compound	case	theory	remark	result
adsorbate-free Si(100) with tilted dimers in a p(2×2) arrangement	band of the antisymmetric Hf-Cl stretch of Cl bonded to Hf (mixed with the motion of the slab's own bonds; one mode per cell) at the reacting site after the step HfCl3* → HfCl2* + Cl* (earlier: HfCl4 dissociates at its bond to Cl), 1.2 nm² supercell	rev-vdW-DF2	the product may have lower forms	average interatomic distance in the bonds that stretch 2.304 Å
(10-10) surface of β-Si3N4 bearing 4.5 NH2 and 4.5 NH per square nanometer	band of the Si-N stretch of NH2 bonded to Hf and Si (mixed with the wag of NH2 bonded to Si; 2 modes per cell) at the reacting site after the step N-H* + Hf(NMe2)4 → N-Hf(NMe2)3* + HNMe2, 1.3 nm² supercell	GGA-PBEsol	the product may have lower forms	average interatomic distance in the bonds that stretch 1.782 Å
Ge(100)-(2×1) surface made up of H–Ge–Ge–SH dimers with all SH groups on one side of the row	band of the Ge-S stretch of S bonded to Ge and Mo (one mode per cell) at the reacting site after the step S-H* + MoO2Cl2 → S-MoO2Cl* + HCl, 1.3 nm² supercell	r2SCAN+rVV10	the product may have lower forms	average interatomic distance in the bonds that stretch 2.300 Å; Cartesian interatomic force constant along the bond 6.9 eV/Å²
(101)-oriented alpha-cristobalite SiO2 with 4.9 Q3 Si-OH surface sites per nm²	band of the O-H stretch of hydrogen-bonded OH bonded to Si (one mode per cell) at the reacting site after the step Zn-O-H* + Hf(NMe2)4 → Zn-O-Hf(NMe2)3* + HNMe2 (earlier: ZnMe2 binds at O-H and loses Me as CH4, then H2O replaces the grafted group's Me with OH, releasing CH4), 1.6 nm² supercell	GGA-PBEsol	the product may have lower forms	average interatomic distance in the bonds that stretch 1.040 Å
Ru(0001)-(2×2)-O (hcp hollow, 1/4 ML)	band of the antisymmetric C-H stretch of CH3 bonded to N (the higher in wavenumber of 2 such; 9 modes per cell) at the reacting site after the step Ti(NMe2)4 → Ti(NMe2)3* + NMe2*, 1.0 nm² supercell	rev-vdW-DF2	the product may have lower forms	average interatomic distance in the bonds that stretch 1.104 Å
hydroxylated (-111) face of monoclinic-phase HfO2 with singly coordinated OH at 2.3 nm⁻² and bridging OH at 2.3 nm⁻²	band of the antisymmetric Hf-O stretch of O bonded to two Hf (one mode per cell) at the reacting site after the step O-H* + Hf(OMe)4 → O-Hf(OMe)3* + MeOH, 1.3 nm² supercell	GGA-PBEsol	the product may have lower forms	average interatomic distance in the bonds that stretch 1.932 Å
pristine Al(111)	band of the symmetric C-H stretch of CH3 bonded to N (2 modes per cell) at the reacting site after the step SiMe3* → SiMe2* + Me* (earlier: SiMe3(NMe2) dissociates at its bond to NMe2), 1.1 nm² supercell	rev-vdW-DF2	the product may have lower forms	average interatomic distance in the bonds that stretch 1.106 Å
amorphous InGaZnO4 with 6.9 OH per nm²	band of the Al-O stretch of O bonded to Al, Ga and Zn (mixed with the skeletal bend at Ga bonded to five O; one mode per cell) at the reacting site before the step O-AlMe(OiPr)* + H2O → O-Al(OH)(OiPr)* + CH4 (earlier: AlMe2(OiPr) monomer binds at O-H and loses Me as CH4), 1.2 nm² cell	rev-vdW-DF2	one small patch, and a learned potential made the glass	average interatomic distance in the bonds that stretch 1.775 Å
hydroxylated hexagonal La2O3(0001) surface with 10.0 OH/nm²	band of the symmetric La-O stretch of OH bonded to Hf and two La (mixed with the skeletal bend at Hf bonded to three Cl and three O; one mode per cell) at the reacting site before the step O-HfCl3* + H2O → O-HfCl2(OH)* + HCl (earlier: HfCl4 binds at O-H and loses Cl as HCl), 1.2 nm² supercell	r2SCAN+rVV10	one of several forms of this termination	average interatomic distance in the bonds that stretch 2.530 Å; Cartesian interatomic force constant along the bond 2.6 eV/Å²
OH-terminated α-Al2O3(0001) with 15.3 bridging OH nm⁻²	band of the O-H stretch of hydrogen-bonded OH bonded to two Al (the lower in wavenumber of 2 such; one mode per cell) at the reacting site after the step O-H* + MoOCl4 → O-MoOCl3* + HCl, 1.4 nm² supercell	GGA-PBEsol	the product may have lower forms	average interatomic distance in the bonds that stretch 0.989 Å